* MgSnTe2 (P4/mmm, No. 123): DFT (PBE) lowest zone-center optical phonon frequency (negative if imaginary) 41.07 1/cm
* MoRu (P4/mmm, No. 123), same cell size and shape as TaRu: DFT (PBE) mean NN distance 2.757 Å, mean distance d_avg of the 14 nearest atoms from the Mo site 2.938 Å